DFT results

Compound & Symmetry & Case & Method & Density of states within about 0.4 eV of the Fermi level [states/eV per atom] \\
\hline
YPd$_{4}$Zn$_{8}$ & #12 & Cd incorporated on the Zn sublattice (Cd$_\text{Zn}$) (12-fold site), 1 in 16 & DFT-HSE06 & 0.370 \\